## O DB with three Hf back bonds near the amorphous HfO₂/monolayer MoS₂ interface, 1.4 Å into the amorphous HfO2 from interface 2, total charge 0, reaction: O-H + H′2 → O-H′ + HH′
HSE06+D3(BJ) results
remark: one path at one site in one model; not checked against measurements
reaction energy: 0.00 eV

## •Si≡SiO2 dangling-bond center close to the interface between SiO₂ and (110)-oriented Si₀.₇₅Ge₀.₂₅ biaxially strained to Si, 1.4 Å into the amorphous SiO2 from interface 1, total charge 0, reaction: Si-H + NH3 → Si-NH2 + H2
r2SCAN results
remark: one path at one site in one model; an end point may not be fully relaxed; not checked against measurements
reaction energy: -0.03 eV

## threefold-coordinated Ga atom with one dangling bond and three N neighbours, near the interface between SiO₂ and the polar faces of Al₀.₂₅Ga₀.₇₅N, 0.6 Å into the Al0.25Ga0.75N from interface 1, the metal face, (0001), of Al0.25Ga0.75N against SiO2, total charge 0, reaction: Ga• + H2O → Ga-OH + H
r2SCAN results
remark: one path at one site in one model; the released atom ends up bonded, not free; the products have a lower arrangement; not checked against measurements
reaction energy: 1.58 eV

## ordinary Si-O bond near the o-phase Hf₀.₅Zr₀.₅O₂(100)/a-SiO₂ interface, 0.6 Å into the amorphous SiO2 from interface 1, total charge 0, reaction: among the atoms of Si-O + NH3, a step that breaks Hf-O, Hf-O and N-H and forms Hf-O and O-H
r2SCAN+rVV10 results
remark: one path at one site in one model; not checked against measurements
reaction energy: 2.49 eV

## AsGaIn≡As• near Al₂O₃ on As-terminated In₀.₅Ga₀.₅As(001), 1.4 Å into the In0.5Ga0.5As from interface 2, the lower As-terminated (001) face of In0.5Ga0.5As against Al2O3, total charge 0, reaction: As-F + H2O → As-OH + HF
HSE06 results
remark: one path at one site in one model; the bonds that change differ from those named; an end point may not be fully relaxed; the path dips below its end; the end differs between HSE06 and r2SCAN; not checked against measurements
reaction energy: 0.77 eV

## vacant N site near the boundary between non-crystalline Al₂O₃ and non-crystalline Si₃N₄, 0.3 Å into the amorphous Si3N4 from interface 1, total charge +1, reaction: among the atoms of the N vacancy + H2, a step that breaks Si-Si, Al-O, Al-O and H-H and forms Si-H, Si-H, Al-O and Al-H
r2SCAN results
remark: one path at one site in one model; not checked against measurements
reaction energy: -0.44 eV

## a Si dangling bond (backed by one Ge, one O and one Si) near the interface of HfO2/SiO2 on Si0.5Ge0.5(001) strained to Si, 0.7 Å into the Si0.5Ge0.5 from interface 1, the upper (001) face of Si0.5Ge0.5 against SiO2, total charge 0, reaction: Si• + NH3 → Si-NH2 + H
LC-ωPBE results
remark: one path at one site in one model; the molecule starts bonded to another atom; the released atom ends up bonded, not free; not checked against measurements
reaction energy: 1.43 eV

## near-interface Ge dangling bond (back bonds: 2 Ge, 1 O) in SiO₂ on Ge(001), 0.6 Å into the Ge from interface 1, total charge 0, reaction: Ge• + HCl → Ge-Cl + H
HISS results
remark: one path at one site in one model; the released atom ends up bonded, not free; an end point may not be fully relaxed; may include a change elsewhere in the stack; the path dips below its start; not checked against measurements
reaction energy: 0.61 eV

## unbroken Hf-O bond near the interface of monoclinic HfO₂(001) on top of amorphous SiO₂, 0.1 Å into the monoclinic HfO2 from interface 2, total charge 0, reaction: among the atoms of Hf-O + H2, a step that breaks Si-O and H-H and forms Si-H, Si-O and O-H
r2SCAN results
remark: one path at one site in one model; not checked against measurements
reaction energy: 1.40 eV

## near-interface Si dangling bond (back bonds: 2 Si, 1 O) in HfO₂ on Si(001), 0.6 Å into the Si from interface 2, the lower (001) face of Si against HfO2, total charge 0, reaction: Si• + H2O → Si-OH + H
HSE06 results
remark: one path at one site in one model; the released atom ends up bonded, not free; an end point may not be fully relaxed; the path dips below its start; not checked against measurements
reaction energy: -0.46 eV

## a regular O atom near the interface of amorphous SiO2 on rutile SnO2(101), 0.8 Å into the amorphous SiO2 from interface 1, total charge +1, reaction: O-H → H on another O, sought towards the channel's middle
HSE06 results
remark: one path at one site in one model; not checked against measurements
reaction energy: 0.73 eV